compound	symmetry	method	net magnetic moment [μB/atom]
tetragonal Cu$_{16}$Ge$_{7}$S$_{32}$TeZn$_{8}$	P-4, no. 81	r²SCAN	0.00
KNaTa2O6	Fm-3m	r²SCAN	0.00